First-principles data

formula; space group; case; method; formation energy [eV]
RhNiCu₂; R3̄m, #166; neutral nickel monovacancy (V_{Ni}), 36-site supercell, all Δμ = 0 relative to the elemental phases; SevenNet-l3i5 (machine-learned potential); 1.42